Calculated properties

Compound & Symmetry & Functional & Result \\
\hline
Lu3C & Immm & PET-OMat-S (machine-learned potential) & shear modulus (VRH average) 38.53 GPa; Hill-averaged Young's modulus 95.48 GPa; Hill-averaged Poisson ratio 0.239; polycrystalline P-wave velocity 3.414 km/s; polycrystalline transverse sound velocity 1.999 km/s; Θ_D (elastic) 231.7 K \\
Gd2B & R-3m & PET-OMat-S (machine-learned potential) & shear modulus (VRH average) 11.57 GPa; Hill-averaged Young's modulus 31.22 GPa; stiffness matrix element C11 70.77 GPa; stiffness matrix element C12 27.66 GPa; stiffness matrix element C13 25.09 GPa; stiffness matrix element C33 35.28 GPa \\
tetragonal Sc7GaN8 & I4/mmm & DFT-PBEsol & shear modulus (VRH average) 156.0 GPa; Hill-averaged Young's modulus 375.6 GPa; stiffness matrix element C11 404.0 GPa; stiffness matrix element C12 109.1 GPa; stiffness matrix element C13 118.7 GPa; stiffness matrix element C33 401.2 GPa \\
tetragonal MnPtNi2N & P4/mmm & MACE-MPA-0 (machine-learned potential) & shear modulus (VRH average) 85.50 GPa; Hill-averaged Young's modulus 224.6 GPa; stiffness matrix element C11 324.3 GPa; stiffness matrix element C12 176.4 GPa; stiffness matrix element C13 127.4 GPa; stiffness matrix element C33 303.8 GPa \\